DFT results

Crystal  Space group  Case  Theory  Result
fcc Rh  -  -  MS2  electronic DOS in a window of about ±0.2 eV centered on the Fermi energy 1.185 states/eV per atom; average electron speed at the Fermi level 6.407 10⁵ m/s
molybdenum chromium silicide MoCr$_{3}$Si$_{4}$  R3  -  DFT (r2SCAN)  electronic DOS in a window of about ±0.2 eV centered on the Fermi energy 0.884 states/eV per atom
tantalum tin sulfide TaSnS$_{4}$  -  freestanding sheet, fixed TaSnSe$_{4}$ cell  PW91  electronic DOS in a window of about ±0.2 eV centered on the Fermi energy 0.277 states/eV per atom
HfSnS4  Cmmm  -  DFT (PBE)  electronic DOS in a window of about ±0.2 eV centered on the Fermi energy 0.077 states/eV per atom
orthorhombic NiGe  -  (001)-plane biaxial strain: +1.5%  AM05  electronic DOS in a window of about ±0.2 eV centered on the Fermi energy 0.299 states/eV per atom
SrSnBi$_{2}$ intermetallic  I4/mmm  +1.6% uniaxial deformation along [110]  LDA (VWN)  electronic DOS in a window of about ±0.2 eV centered on the Fermi energy 0.595 states/eV per atom
scandium lanthanum carbide Sc$_{3}$LaC  Pm$\bar{3}$m  -  rSCAN  electronic DOS in a window of about ±0.2 eV centered on the Fermi energy 1.393 states/eV per atom
Re$_{2}$SSe$_{3}$  -  freestanding sheet  DFT (PBE)  electronic DOS in a window of about ±0.2 eV centered on the Fermi energy 0.234 states/eV per atom
Pb$_{2}$CGe  Pmn2$_{1}$  -  DFT (LDA)  electronic DOS in a window of about ±0.2 eV centered on the Fermi energy 0.140 states/eV per atom
niobium selenide Nb$_{2}$Se$_{5}$  P2/m  -  DFT (PBE)  electronic DOS in a window of about ±0.2 eV centered on the Fermi energy 0.646 states/eV per atom
BaSrCoNiO5  Pmmm  at 2 GPa  DFT (LDA)  electronic DOS in a window of about ±0.2 eV centered on the Fermi energy 0.761 states/eV per atom; spin polarisation in the vicinity of the Fermi level -74.43 %; maximum local spin moment 1.923 μ_B
scandium arsenide ScAs  Fm$\bar{3}$m  fixed ScSb cell  DFT (PBEsol)  electronic DOS in a window of about ±0.2 eV centered on the Fermi energy 0.139 states/eV per atom
Pb$_{2}$Si$_{3}$C$_{3}$Sn$_{2}$  R3m  -  TPSS  electronic DOS in a window of about ±0.2 eV centered on the Fermi energy 0.309 states/eV per atom
D019 Ti3Sn  P63/mmc  +4.5% shear strain between [11-20] and [0001]  DFT (PBEsol)  electronic DOS in a window of about ±0.2 eV centered on the Fermi energy 1.031 states/eV per atom; energy difference ΔE with respect to the unstrained lattice 2.571 meV/atom; tangential stress 1.159 GPa
Hf$_{2}$Si$_{3}$N$_{5}$  I4/mmm  -  rSCAN  electronic DOS in a window of about ±0.2 eV centered on the Fermi energy 0.199 states/eV per atom
potassium lanthanum cadmium oxide KLaCd$_{2}$O$_{4}$  P4/mmm  +0.5% uniaxial deformation along [100]  DFT (PBEsol)  electronic DOS in a window of about ±0.2 eV centered on the Fermi energy 0.096 states/eV per atom; energy difference ΔE with respect to the unstrained lattice 0.116 meV/atom; uniaxial tensile stress (negative in compression) 0.564 GPa